Compound	Case	Method	Remark	¹⁷O quadrupole coupling constant (C_Q) [MHz]	EFG asymmetry parameter η
amorphous InGaZnO4 of low density (4.75 g/cm³)	O atom (bonded to 1 In, 1 Ga and 1 Zn at 1.87 to 2.10 Å), defect-free, quenched sample 7	r²SCAN	such values missed their lab check; a learned potential made the glass	4.96	0.17